Within r2SCAN, TlNbO(P2O7) (space group P21/c) is found to have a mean Bader basin volume (Tl) of 30.8 Å³, a mean Bader basin volume (Nb) of 9.2 Å³, a mean Bader basin volume (P) of 2.8 Å³ and a mean Bader basin volume (O) of 16.4 Å³.
Ir4 Y1 Zn8 (space group I4/mmm) was studied in r2SCAN, where its unscreened plasma energy of free electrons equals 4.98 eV, its least unscreened plasma energy over polarisations equals 4.21 eV, its lowest plasmon equals 14.92 eV, its plasmonic quality −ε1/ε2 at 633 nm equals 0.57, its sunlight absorbed by an opaque piece equals 37 % and its daylight through a 10 nm film equals 46 %.
Cl10 Cu3 Rb4 (space group I4/mmm) was studied in r2SCAN+rVV10, where its magnetic moment equals 0.05 μB per atom.
Within r2SCAN+rVV10, K2 Ta1 Te4 Tl1 (space group I-4) is found to have a formation energy of -0.64 eV per atom.
La6P2NTe3 (space group C2/m) was studied in r2SCAN+rVV10, where its formation energy equals -1.79 eV per atom.
Ca2 P7 Ru12 (space group P-6) was studied in r2SCAN, where its interband ε2 (3 eV) equals 15 and its interband ε2 (5 eV) equals 8.5.
Within r2SCAN, Ca2 Rh1 Zn3 (space group R-3m) is found to have a field gradient Vzz (Ca) of 1.21 ×10²¹ V/m², a field gradient's asymmetry (Ca) of 0.00, a quadrupole coupling size (Ca) of 1.19 MHz, a highest NQR line (Ca) of 0.256 MHz, a field gradient Vzz (Rh) of -2.81 ×10²¹ V/m² and a field gradient's asymmetry (Rh) of 0.00.
Nb4 Si5 Ta2 (space group Ibam) was studied in r2SCAN, where its volume equals 15.7 Å³ per atom.
Within HSE06, In1 O6 Ra2 Sb1 (space group Fm-3m) is found to have a calculated band gap of 2.18 eV.
Eu3 Pd2 (space group R-3) was studied in r2SCAN, where its electrons per atom (filled shells, Eu 5d) equals 1.4, its band centre from the Fermi level (filled shells, Eu 5d) equals -1.91 eV, its electrons per atom (filled shells, Eu 4f) equals 6.8, its band centre from the Fermi level (filled shells, Eu 4f) equals -0.36 eV, its electrons per atom (filled shells, Pd 4d) equals 9.3 and its band centre from the Fermi level (filled shells, Pd 4d) equals -3.01 eV.
Within r2SCAN, Ag8 S6 Si1 (space group Pmn2$_{1}$) is found to have a mean Bader charge (Ag) of 0.39 e, a mean Bader charge (Si) of 2.66 e and a mean Bader charge (S) of -0.96 e.
Ba2 Ho1 In1 Se5 (space group Cmc2$_{1}$) was studied in r2SCAN+rVV10, where its electron effective mass equals 0.27 electron masses.
Ga2 La1 Ni1 Pd1 (space group P4/nmm) was studied in r2SCAN, where its volume equals 18.3 Å³ per atom.
Cl1 Cu1 H6 N1 O6 Se2 (space group Pnma) was studied in r2SCAN, where its volume equals 11.6 Å³ per atom.
Ni1 Pd1 Y1 (space group Imma) was studied in r2SCAN, where its interband ε2 (3 eV) equals 12 and its interband ε2 (5 eV) equals 7.5.
Au6 Cu1 In1 (space group Amm2) was studied in r2SCAN, where its colour CIELAB (L*) equals 84, its colour CIELAB (a*) equals 4, its colour CIELAB (b*) equals 10 and its colour CIELAB (C*) equals 10.
Within r2SCAN+rVV10, C$_{12}$H$_{21}$NO (space group P2$_{1}$) is found to have a nearest neighbours (H–O) of 1.00 Å, a nearest neighbours (C–H) of 1.09 Å, a nearest neighbours (C–C) of 1.34 Å, a nearest neighbours (C–O) of 1.42 Å and a nearest neighbours (C–N) of 1.48 Å.
Within r2SCAN, Rh6 Sc1 Ta1 (space group Fm-3m) is found to have a reflectance (450 nm) of 59 %, a reflectance (550 nm) of 57 %, a reflectance (633 nm) of 60 % and a reflectance (650 nm) of 62 %.
Within r2SCAN, Pb1 Pr2 Zn5 (space group Cmcm) is found to have a plasma frequency of 2.95 eV, a rms Fermi velocity of 4.17 ×10⁵ m/s, a resistivity times mean free path of 26.2 ×10⁻¹⁶ Ω m², a lowest plasma frequency of 1.90 eV, a highest plasma frequency of 3.89 eV and a resistivity times mean free path along best axis of 15.3 ×10⁻¹⁶ Ω m².
Pt2ZrGe (space group Cmcm) was studied in r2SCAN, where its states at the Fermi level equals 0.42 per eV per atom.
Within r2SCAN+rVV10, BaYAuTe2Se (space group Cmcm) is found to have an electron effective mass of 0.65 electron masses.
Ba2 Ca3 Sr1 (space group Cmmm) was studied in r2SCAN, where its mean Bader charge (Ba) equals 0.58 e, its mean Bader charge (Sr) equals 0.72 e and its mean Bader charge (Ca) equals -0.63 e.
Within r2SCAN, K2ZrSi3O9 (space group P63/m) is found to have a field gradient Vzz (K) of 2.80 ×10²¹ V/m², a field gradient's asymmetry (K) of 0.00, a quadrupole coupling size (K) of 4.08 MHz, a highest NQR line (K) of 2.04 MHz, a field gradient Vzz (Zr) of -1.46 ×10²¹ V/m² and a field gradient's asymmetry (Zr) of 0.00.
Bi1 Fr1 O8 S2 (space group R-3) was studied in r2SCAN, where its electrons per atom (filled shells, Bi 6s) equals 1.9, its band centre from the valence band top (filled shells, Bi 6s) equals -8.04 eV, its electrons per atom (filled shells, Bi 6p) equals 1.1, its band centre from the valence band top (filled shells, Bi 6p) equals -5.36 eV, its electrons per atom (filled shells, S 3p) equals 1.2 and its band centre from the valence band top (filled shells, S 3p) equals -6.08 eV.